compound	symmetry	system	theory	result
rhombohedral Y4Cu2ZnGa	No. 166	germanium atom occupying a gallium lattice site (Ge_Ga), 1 in 4	DFT-PBEsol	density of electronic states g(E) within roughly 0.4 eV on either side of the Fermi level 0.852 states/eV per atom
Ba2SrZn2Ga2	R-3m	neutral Sr vacancy, 28-atom cell, from the pure elements	DFT-PBEsol	E_f 2.97 eV